DFT results

2H-Si, (0001) slab, 9.5 Å layer with hydrogen surface passivation by PBEsol => slab thickness between the outermost non-H nuclei 7.062 Å, d<sub>min</sub> (non-H atoms only) 2.340 Å
Mg<sub>2</sub>BaN<sub>2</sub> (space group P2/m), (110) slab, film thickness 10.7 Å by r2SCAN+D4 (remark: doubtful: it includes the strain energy of another functional's geometry) => specific surface energy -0.17 J/m²
galena (PbS), (110) slab, film thickness 6.3 Å by r2SCAN => electron work function 4.28 eV [observed: PbS (Fm-3m): work function = 4.8 eV]
paraelectric SbSI, neutral antisite Sb on the S sublattice (Sb<sub>S</sub>), 24-atom supercell, referenced to the pure elements by r2SCAN+rVV10 (remark: doubtful: it includes the strain energy of another functional's geometry) => ΔE<sub>f</sub> 1.84 eV